First-principles data

| crystal | space group | functional | result |
|---|---|---|---|
| GeSb2Se2Te2 | R-3m | DFT (PBEsol) | atomic volume 26.0 Å³ per atom |
| Sc₄Al₃N₇ | No. 160 | r²SCAN+rVV10 | mh* (harmonic average over directions) 0.463 mₑ |